MACE-MPA-0 (machine-learned potential) run on tetragonal Ba2SrInO (barium strontium indium oxide) (space group P4/mmm) finished: E_f = -1.28 eV/atom
r²SCAN run on V2Pt3Ir3 (space group P-6m2) finished: atomic volume = 14.2 Å^3/atom
HSE06 run on cubic VCo3Te4 (vanadium cobalt telluride) (space group P-43m) finished: longitudinal sound speed in the polycrystalline material = 3.037 km/s, polycrystalline transverse sound velocity = 1.449 km/s, Debye temperature Θ_D from the average sound velocity = 174.6 K
HSE06 run on Mg3ZnSi2O8 (space group P-3m1) finished: calculated smallest direct gap = 6.100 eV
HSE06 run on orthorhombic W2MoC2Si (space group Amm2) finished: calculated band gap = 0.00 eV
r²SCAN run on Li2O (space group Pnma) finished: longest Li–neighbour distance in the first coordination sphere = 2.074 Å
PET-MAD-S 1.6 (machine-learned potential) run on luzonite-type In3GaAs4 (space group P-43m) finished: atomic volume = 27.0 Å^3/atom
DD-PBE0 run on tetragonal Hf2SiGeO8 (space group I-4m2) finished: calculated band gap = 7.73 eV
GGA-PBEsol run on trigonal InAl2As2Sb (space group P3m1) finished: C13 = 32.63 GPa, C33 = 115.1 GPa, C44 = 26.56 GPa, Poisson's ratio (Voigt–Reuss–Hill average) = 0.280, Vickers hardness (empirical model) = 4.625 GPa, longitudinal sound speed in the polycrystalline material = 4.673 km/s
r²SCAN run on monoclinic W5Mo4 intermetallic (space group C2/m) finished: frequency of the lowest Γ-point optical mode (negative values denote imaginary frequencies) = 96.43 cm^-1
GGA-PBEsol run on tetragonal BeZn4S5 (beryllium zinc sulfide) (space group I-4m2), biaxial ε_∥ = -1.2%, (001) plane finished: atomic volume = 17.9 Å^3/atom
SevenNet-0 (machine-learned potential) run on TiSiC2 (space group Pmc21) (remark: doubtful: the cell is unstable against strain in DFT) finished: bulk elastic modulus = 158 GPa
SevenNet-l3i5 (machine-learned potential) run on Mn2Nb5 (space group R-3m) finished: bulk elastic modulus = 184 GPa
GGA-PBEsol run on LiLa2AuO2Te2 (space group P-4m2), -0.75% biaxial strain in the (001) plane finished: elastic strain energy = 0.904 meV per atom, average in-plane stress (tensile positive) = -0.932 GPa
GGA-PBEsol run on MgSO4 (space group Cmcm) finished: Debye temperature Θ_D from the average sound velocity = 614.1 K
GGA-PBEsol run on CaRuNiO6 (space group P312), on the lattice of BaRuNiO6 (remark: without LO-TO splitting) finished: highest optical phonon frequency at Γ = 640 cm^-1
r²SCAN run on orthorhombic FeAlGa intermetallic (space group Fdd2) finished: E_f = -0.07 eV/atom
HSE06 run on monoclinic BiVO4 (bismuth vanadium oxide) (space group C2/m) finished: calculated band gap = 3.85 eV
LDA run on monoclinic Si4GeSn3 (space group Cm) (remark: without LO-TO splitting) finished: highest optical phonon frequency at Γ = 427 cm^-1
rVV10 run on GdFClI (space group R3m) finished: C44 = 7.71 GPa, maximum local spin moment = 6.876 μ_B, Poisson's ratio (Voigt–Reuss–Hill average) = 0.299
r2SCAN+SOC run on orthorhombic FeB (iron boride) (space group Cmcm) finished: magnetization M = 0.96 μ_B/atom; vs measured: FeB (Pnma): saturation moment per atom 0.56 μB (extrapolated to 0 K)
HSE06 run on orthorhombic SnPb3C2Ge2 (space group Pmm2), biaxial ε_∥ = -0.8%, (001) plane finished: calculated band gap = 0.00 eV
HSE06 run on GaAlIn2As4 (space group P2/m) finished: E_f = -0.07 eV/atom
PET-MAD-S 1.6 (machine-learned potential) run on rhombohedral K2LiSb (potassium lithium antimonide) (space group R3m) finished: E_f = -0.57 eV/atom